* NbP2 (P6/mmm): PBEsol density of states within about 0.2 eV of the Fermi level 0.705 states/eV per atom, mean Fermi velocity 6.096 10⁵ m/s
* trigonal ruthenium titanium oxide RuTi2O6 (P312, trigonal): r2SCAN density of states within about 0.2 eV of the Fermi level 0.296 states/eV per atom, spin polarisation near the Fermi level -99.85 %, largest spin moment on one atom 1.365 μB
* Pd7Cd (Fm-3m): PBEsol (remark: doubtful) density of states within about 0.2 eV of the Fermi level 1.447 states/eV per atom
* tetragonal intermetallic Cd8Al (I4/mmm, tetragonal): mBEEF density of states within about 0.2 eV of the Fermi level 0.314 states/eV per atom
* hexagonal intermetallic CdZn5 (P-62m, hexagonal): PBEsol density of states within about 0.2 eV of the Fermi level 0.320 states/eV per atom
* tetragonal intermetallic Ti6RuRh (I4/mmm, tetragonal), in the Zr6RuRh lattice: HSE06 density of states within about 0.2 eV of the Fermi level 0.846 states/eV per atom, shear modulus (Hill average) 40.32 GPa, Young's modulus (Hill average) 94.55 GPa, elastic constant C11 112.0 GPa, elastic constant C12 34.57 GPa, elastic constant C13 15.58 GPa
* tetragonal ordered Hf0.5Ti2.5Si2 (P4/m, tetragonal): HSE06 density of states within about 0.2 eV of the Fermi level 0.512 states/eV per atom
* L12 VPd3, +4.5% strain along [001], no Poisson relaxation: BEEF-vdW density of states within about 0.2 eV of the Fermi level 1.347 states/eV per atom, spin polarisation near the Fermi level 77.82 %, largest spin moment on one atom 1.640 μB, energy relative to the unstrained cell 18.82 meV/atom, uniaxial stress, positive in tension 8.443 GPa
* tetragonal yttrium bismuth oxide Y2BiO2 (I4/mmm, tetragonal), at 7.5 GPa: PBEsol density of states within about 0.2 eV of the Fermi level 0.116 states/eV per atom
* tetragonal intermetallic TaNiCo2 (P4/mmm, tetragonal): r2SCAN density of states within about 0.2 eV of the Fermi level 0.294 states/eV per atom, mean Fermi velocity 3.513 10⁵ m/s, spin polarisation near the Fermi level -85.47 %, largest spin moment on one atom 0.617 μB
* rhombohedral intermetallic SrPdCuZn (R3m, rhombohedral): TASK density of states within about 0.2 eV of the Fermi level 0.320 states/eV per atom, mean Fermi velocity 7.676 10⁵ m/s
* hexagonal intermetallic Nb4Zn3 (P6/mmm, hexagonal), in the Nb4Al3 lattice: LDA (remark: doubtful) density of states within about 0.2 eV of the Fermi level 0.667 states/eV per atom
* cubic intermetallic CdMnAu2 (Fm-3m, cubic): LDA density of states within about 0.2 eV of the Fermi level 0.498 states/eV per atom, mean Fermi velocity 7.234 10⁵ m/s, spin polarisation near the Fermi level -38.16 %, largest spin moment on one atom 3.774 μB
* monoclinic Co2Se3 (cobalt(III) selenide) (P21/m, monoclinic), +1% strain along [001], no Poisson relaxation: r2SCAN density of states within about 0.2 eV of the Fermi level 0.346 states/eV per atom
* tetragonal intermetallic Pt3HgIn2 (P4/mmm, tetragonal), biaxial ε∥ = +1.5%, (001) plane: r2SCAN density of states within about 0.2 eV of the Fermi level 0.426 states/eV per atom, mean in-plane stress, positive in tension 0.479 GPa
* Rh5NiCu4 (P3m1), on the lattice of Co5NiCu4: HSE06 density of states within about 0.2 eV of the Fermi level 0.701 states/eV per atom
* rhombohedral scandium titanium aluminum oxide ScTi2AlO6 (R3, rhombohedral), in the ScTi2VO6 lattice: PBEsol density of states within about 0.2 eV of the Fermi level 0.441 states/eV per atom, spin polarisation near the Fermi level 83.27 %, largest spin moment on one atom 0.845 μB
* tetragonal In4N2AsSb (P-4m2, tetragonal), uniaxially strained by +1.5% along [100]: HSE06 density of states within about 0.2 eV of the Fermi level 0.153 states/eV per atom
* orthorhombic intermetallic VRhCoNi (Pmmm, orthorhombic), in the VRhCoPt lattice: r2SCAN (remark: doubtful) density of states within about 0.2 eV of the Fermi level 0.616 states/eV per atom, mean Fermi velocity 3.048 10⁵ m/s, spin polarisation near the Fermi level -86.95 %, largest spin moment on one atom 1.771 μB
* tetragonal intermetallic Ir2MnZn5 (I4/mmm, tetragonal): vdW-DF-C09 density of states within about 0.2 eV of the Fermi level 0.478 states/eV per atom, spin polarisation near the Fermi level -37.85 %, largest spin moment on one atom 3.312 μB
* V5CuFe4 (P4/mmm): r2SCAN (remark: doubtful: it relaxed to a cell whose proportions differ from the given one's by over 8%) density of states within about 0.2 eV of the Fermi level 0.760 states/eV per atom, spin polarisation near the Fermi level 0.94 %, shear modulus (Hill average) 88.47 GPa, Young's modulus (Hill average) 211.2 GPa, elastic constant C11 216.5 GPa, elastic constant C12 62.54 GPa
* orthorhombic ordered Sn0.5Si0.5C (Pmm2, orthorhombic): rev-vdW-DF2 density of states within about 0.2 eV of the Fermi level 0.336 states/eV per atom
* Sc5Ga4 (C2/m): GAM density of states within about 0.2 eV of the Fermi level 0.838 states/eV per atom
* cubic intermetallic CrAu3 (Pm-3m, cubic), biaxial ε∥ = -2%, (001) plane: r2SCAN density of states within about 0.2 eV of the Fermi level 0.320 states/eV per atom, mean Fermi velocity 6.855 10⁵ m/s, spin polarisation near the Fermi level -8.50 %, largest spin moment on one atom 4.040 μB, orbital moment of the most magnetic element -0.026 μB, mean in-plane stress, positive in tension -2.279 GPa
* hexagonal CrS (chromium(II) sulfide) (P63/mmc, hexagonal), +2.4% biaxial strain parallel to (0001), zero out-of-plane strain: r2SCAN density of states within about 0.2 eV of the Fermi level 1.069 states/eV per atom, mean Fermi velocity 2.481 10⁵ m/s, largest spin moment on one atom 3.344 μB, orbital moment of the most magnetic element -0.021 μB, energy relative to the unstrained cell 9.399 meV/atom, mean in-plane stress, positive in tension 3.766 GPa; vs expt.: unstrained CrS (monoclinic, C2/c): ordered moment 3.4 μB (for Cr, neutron diffraction)
* tetragonal intermetallic Fe4NiAl5 (P4/mmm, tetragonal): PBEsol density of states within about 0.2 eV of the Fermi level 0.902 states/eV per atom, spin polarisation near the Fermi level -60.31 %, largest spin moment on one atom 0.747 μB, magnetocrystalline anisotropy (positive for an easy axis) 0.006 meV/atom, magnetocrystalline anisotropy per volume (positive for an easy axis) 0.090 MJ/m³, orbital moment of the most magnetic element 0.035 μB
* Rh (rhodium metal), biaxial ε∥ = +2%, (110) plane: HISS density of states within about 0.2 eV of the Fermi level 0.753 states/eV per atom, mean Fermi velocity 8.688 10⁵ m/s, energy relative to the unstrained cell 19.28 meV/atom, mean in-plane stress, positive in tension 11.40 GPa
* tetragonal intermetallic Pt4Mn3Fe (I4/mmm, tetragonal): r2SCAN (remark: not the ground state) density of states within about 0.2 eV of the Fermi level 0.397 states/eV per atom, spin polarisation near the Fermi level -42.57 %, shear modulus (Hill average) 76.28 GPa, Young's modulus (Hill average) 201.1 GPa, elastic constant C11 308.8 GPa, elastic constant C12 85.45 GPa
* Hf2Zr2CN3 (P3m1), at 4.5 GPa: AM05 density of states within about 0.2 eV of the Fermi level 0.258 states/eV per atom
* trigonal HfReSe3Te (P3m1, trigonal): HSE06 density of states within about 0.2 eV of the Fermi level 0.237 states/eV per atom, spin polarisation near the Fermi level 21.63 %, largest spin moment on one atom 2.183 μB
* Nb3B4 (Immm), +2% biaxial strain in the (100) plane: optB88-vdW density of states within about 0.2 eV of the Fermi level 0.314 states/eV per atom
* corundum-type titanium(III) oxide, uniaxially strained by +1.5% along [1-100]: PBEsol density of states within about 0.2 eV of the Fermi level 0.548 states/eV per atom, energy relative to the unstrained cell 1.445 meV/atom, uniaxial stress, positive in tension 3.471 GPa